First-principles data

compound & space group & system & method & remark & result \\
\hline
adsorbed SiHCl$_{3}$ on the Si-terminated (111) surface of C54-phase TiSi$_{2}$ at a CH$_{3}$ precoverage of 8.8 nm⁻² & - & 1.36 nm² surface supercell & RPBE//rev-vdW-DF2 & the same calculation in rev-vdW-DF2 missed its lab check on clean surfaces; the surface itself rearranges; may include a further rebuilding of the surface & adsorption energy (negative if bound) 0.27 eV \\
zinc-blende GaP & F-43m & O on P's site next to Te on P's site, charge +1, spin 1/2, about C1 symmetry, nucleus: O with 3 Ga at 1.95 to 2.02 Å, part of the defect, 2.93 Å from the atom with the most spin & HSE06 & this charge is never the stable one & net p spin on the atom (in its PAW sphere) 0.026 electrons \\
antiparallel bilayer of Bi2Te3 midway between AbCaB CbAcB and AbCaB AcBaC stacking & - & stacking sequence read from the bottom up, capital letters denote anions & optB86b-vdW & not checked against measurements; sensitive to the choice of valence shells & energy relative to AbCaB CbAcB stacking 36.09 meV per unit cell; interlayer spacing between the facing atomic planes 3.076 Å \\
cubic calcium fluoride & - & F–Y complex (F$_{i}$–Y$_{Ca}$), charge 0, atom: F with 3 Ca at 2.26 to 2.41 Å, 1 Y at 2.28 Å and 1 F at 2.41 Å, 2.3 Å from the defect & r2SCAN & - & Bader charge of F (ground state) -0.83 e; change in the Bader charge of F (from the perfect crystal) 0.02 e \\
monolayer boron phosphide on a polar monolayer of α-In2Se3-type Ga2S3 & - & 2×2 on √3×√3 cells, rotated by 30°, the polar layer strained to fit & r²SCAN+rVV10 & not checked against measurements & biaxial strain of the α-In2Se3-type Ga2S3 layer 2.81 %; magnitude of the electrostatic potential step across a lone α-In2Se3-type Ga2S3 layer on this lattice 1.507 V; biaxial strain of the boron phosphide layer 0.00 % \\
amorphous InZnO_x (In/Zn = 5/1) & - & H atom (of a hydroxyl; nearest O at 0.970 and 2.16 Å; its O has Zn at 2.18 Å (which has 5 O), In at 2.27 Å (6 O), In at 2.37 Å (6 O)) at interstitial H (charge -1; as a hydroxyl; nearest metals In at 2.4 Å, Zn at 2.5 Å, In at 2.7 Å, In at 2.9 Å and In at 2.9 Å) & r2SCAN & such values missed their lab check, which had only other elements; a learned potential made the glass; it may ionize in a larger cell; metals trap two of the electrons, and in HSE06 such forms are almost never as stable as charge +1 & quadrupole coupling C_Q of ²H 0.283 MHz; field-gradient asymmetry η 0.02 \\
amorphous In-Ga oxide (In:Ga = 1:5) & - & O atom (bonded to 1 In and 2 Ga; to 1 In and 3 Ga without the defect; 3.28 Å from the defect) at interstitial H (charge +1; as a hydroxyl; nearest metals Ga at 2.4 Å, Ga at 2.6 Å, Ga at 2.9 Å, Ga at 2.9 Å and In at 3.1 Å) & r2SCAN & not checked against measurements; a learned potential made the glass; includes a lasting rearrangement of the glass; without the cell's charged background, about 0.2 eV higher per unit of positive charge; with the core hole its sign may differ & initial-state O 1s binding-energy shift (relative to its element's mean in the defect-free film) -0.16 eV; initial-state O 1s binding-energy shift (relative to the same atom without the defect) -0.28 eV \\
amorphous GaZnO_x (Ga/Zn = 5/1) & - & Ga atom (with a share of the trapped electrons; neighbours O at 1.89, 1.95, 2.01 and 2.06 Å; nearest metal Ga at 2.48 Å; 1.63 Å from the defect) at an O vacancy with one H 2.9 Å away (charge -1; as H on metal; the missing O was bonded to 3 Ga; the metals nearest to the vacant site are Ga at 1.6 Å, Ga at 1.6 Å, Ga at 2.1 Å, Ga at 3.4 Å and Ga at 3.4 Å) & HSE06 ΔSCF on r²SCAN geometries & not checked against measurements; a learned potential made the glass; metals trap two of the electrons; without the cell's charged background, about 0.2 eV higher per unit of positive charge & core-level Ga 2p binding-energy shift (relative to its element's mean in the defect-free film) -0.77 eV \\
clean Mo(110) & - & band of the rock of CH2 bonded to two Mo and N (mixed with the twist of CH2 bonded to two Mo and N; one mode per cell) at the reacting site after the step NMe2* → MeN=CH2* + H* (earlier: NMe2 is adsorbed alone), 1.1 nm² supercell & PBEsol & such values missed their lab check in r2SCAN+rVV10; the product may have lower forms & harmonic wavenumber 610 cm-1 \\
zirconium carbide & Fm$\bar{3}$m & Sb diffusing by the vacancy mechanism, substitutional on the C site, paired with V_C & RPBE on r²SCAN geometries & not checked against measurements & solute-vacancy binding energy (positive if they attract) 0.21 eV \\
the reaction N2H4* → 2 NH2* on Ru(0001) precovered with 1.3 chd per nm² & - & 1.59 nm² cell, chd: 1,3-cyclohexadiene & r²SCAN+rVV10//rev-vdW-DF2 & the same calculation in rev-vdW-DF2 missed its lab check on clean surfaces' barriers; the search may have missed a lower arrangement of the layer; any barrier to entering the layer is left out & energy of the transition state relative to the gas-phase reactant -0.99 eV \\
gas-phase dissociative electron attachment e⁻ + WOF4(NHMe2) → WF4(NHMe2)⁻ (as loosely held pieces) + O & - & - & PBE0-D3(BJ)//ωB97X-D3(BJ) & not checked against measurements & thermochemical threshold energy at 0 K 5.97 eV \\